First-principles data

1. trigonal Ni$_{2}$PdSb$_{6}$ [P-31m, #162]: r²SCAN computed E$_{g}$^SOC 0.00 eV